Calculated properties

We ran the RPA on a reaction (on r2SCAN's orbitals) on Zn2PtRh (Fm-3m) (reaction: release_Zn) and found that its energy required to release solid zinc in the random-phase approximation is 1.01 eV per Zn atom.

When Zn2AuInO4 (R3m) (reaction: release_Zn) is calculated with the RPA on a reaction (on r2SCAN's orbitals, with some energies from r2SCAN) (remark: with the correction of another form of a product), the energy required to release solid zinc in the random-phase approximation is 3.23 eV per Zn atom.

We ran the RPA on a reaction (on r2SCAN's orbitals) on Zn2PtPd (I4/mmm) and found that its energy required to release solid zinc in the random-phase approximation is 1.04 eV per Zn atom.